First-principles data

When Ir2Co2PbGeO12 (P31m) is calculated with MS1 (remark: doubtful: it includes the strain energy of another functional's geometry), the energy of mixing from IrCoPbO6 and IrCoGeO6 in the P-31m structure is -4.054 meV/atom.